DFT results

Fr4I3Cl in Cmmm | r2SCAN+rVV10 | volume: 55.8 Å³ per atom
Rb<sub>3</sub>TlV<sub>2</sub>O<sub>8</sub> in P-3m1 | r2SCAN | volume: 17.1 Å³ per atom